{"compound": "In3N6Sc2Y", "space_group": "P3m1, No. 156", "method": "PET-MAD-S 1.6 (machine-learned potential)", "remark": "without LO-TO splitting", "highest Γ-point phonon frequency [cm-1]": 629}
{"compound": "GeSi6Sn", "space_group": "P-42m, No. 111", "system": "+2.25% [110] uniaxial strain, lateral dimensions fixed", "method": "PET-OMat-S (machine-learned potential)", "remark": "without LO-TO splitting", "highest Γ-point phonon frequency [cm-1]": 454}
{"compound": "YB6", "space_group": "Pm-3m", "method": "PET-MAD-S 1.6 (machine-learned potential)", "remark": "without LO-TO splitting", "highest Γ-point phonon frequency [cm-1]": 1376}
{"compound": "Ga6PN5", "space_group": "P31m", "system": "+0.5% biaxial strain in the (0001) plane", "method": "GGA-PBEsol", "remark": "without LO-TO splitting", "highest Γ-point phonon frequency [cm-1]": 640}